Computed values

Task: estimate the r2SCAN meta-GGA result for trigonal SnSi₄C₅ (P3m1, trigonal).
Answer: calculated largest Eg near the Fermi energy 0.926 eV and calculated HOMO-LUMO energy gap ΔEHL 0.926 eV